Computed values

formula & space group & method & electron mean free path λ (300 K) [nm] \\
\hline
LiTiPd6 & Fm-3m & phonons alone in PBEsol, at 300 K & 6.9 \\